| crystal | symmetry | case | method | remark | result |
|---|---|---|---|---|---|
| alpha-quartz SiO2 | P3221 | F on O's site next to Hf on Si's site, charge 0, spin 1/2, about C1 symmetry, nucleus: O with 1 Si at 1.60 Å and 1 Hf at 1.91 Å, 4.58 Å from the atom with the most spin | HSE06 | this charge is never the stable one | site-projected net spin of p character (PAW sphere) 0.014 electrons |
| amorphous HfO2 on monolayer WS2 | - | Hf atom (bonded to 6 O at 2.05 to 2.23 Å; 2.4 Å from the defect's centre; 5.6 Å into the amorphous HfO2 from the interface) at an O vacancy (charge +2; 6.2 Å into the amorphous HfO2 from the interface) in a stack | r2SCAN ΔSCF on HSE06+D3(BJ) geometries | atoms' shifts narrowly missed their lab check; one small model of the interface; includes a wider rearrangement of the stack; the frozen core made Hf's shifts 21% too large in test molecules | Hf 4f XPS peak shift toward higher binding energy from the average position inside the amorphous HfO₂ before the defect is introduced 0.93 eV |
| Rh atom inserted into amorphous Zn₂SiO₄ | - | net charge +1, mean of the cells | r2SCAN | a learned potential made the glass | Bader atomic charge of Rh at the TS of the hop 0.54 e; net spin moment at the transition state of migration 0.0 Bohr magnetons; Rh nearest-neighbor distance at the top of the migration barrier 2.06 Å; saddle-point strain energy of the amorphous network during migration 2.43 eV |
| gaseous BCl2(NSi2H6) | - | name: dichloro(disilylamino)borane | binary-encounter-Bethe (BEB) theory on Hartree-Fock orbitals with an ωB97M-V threshold | this method missed its lab check | maximum total electron-impact ionization cross section 16.9 Å² |
| m-HfO₂ | - | Sr_Hf–Ta_Hf complex, lowest-energy configuration for each charge state | DD-r2SCAN | not checked against measurements | trap level E_t − E_v (2-/-) 5.45 eV; dε(-1/-2)/dP, referenced to the VBM 20 meV/GPa; pressure coefficient of E_C − ε(-1/-2) -12 meV/GPa |
| adsorbed cyclo[CH₂CH₂CH₂CH₂CH₂] on the Si-terminated Mo₅Si₃(110) surface | - | - | detailed balance with unit sticking on optB88-vdW//rev-vdW-DF2 | the same calculation in rev-vdW-DF2 missed its lab check on binding energies | log₁₀ of the desorption rate coefficient in s⁻¹ at 200 °C 10.3; log₁₀ of the desorption rate coefficient in s⁻¹ at 300 °C 11.1; log₁₀ of the desorption rate coefficient in s⁻¹ at 400 °C 11.7 |
| Ta | P4₂/mnm | migration of the S interstitial, ∥ [001] (fastest axis), P_S₂ = 1 bar, hypothetical dilute solid solution with no compound formed | r2SCAN+rVV10 + harmonic transition-state theory on rescaled r2SCAN geometries and vibrations | not checked against measurements; beyond the dilute limit, so only a formal value | log10 permeability in atoms/(m·s) at 100 °C 20.9; log10 permeability in atoms/(m·s) at 400 °C 19.0; log10 permeability in atoms/(m·s) at 800 °C 18.2 |
| thermal NiCl₂–SiCl₄–H₂ ALD of NiSi onto a NiSi(010) slab terminated by both Ni and Si (axes b < a < c) | - | doses: 10 Pa for 2 s then 100 Pa for 10 s then 100 Pa for 10 s, with 5 s purges | a mean-field microkinetic model on rev-vdW-DF2 (worse than guessing on published processes) | this model missed its lab check; growth may be false or begin too cold, as the functionals may put it too far downhill; growth from the precursor alone may be false; saturation is unsure, as dense layers rebuild the surface; by-products leave only because the model's crowding weakens their binding; self-limited growth, off the film's composition; growth may be false, as a reactant would probably just condense | net Ni loading per cycle at T = 100 °C 3.2 atoms/nm²; net Si loading per cycle at T = 100 °C 0.00 atoms/nm² |